Calculations on stannane (SnH4) [C2/c] with HSE06+D3(BJ) yield a theoretical smallest valence-to-conduction band gap at the same k-point of 6.441 eV.